With r²SCAN+U, we obtain for La4Co3O9 (No. 62) a mean electron effective mass of 1.90 electron masses.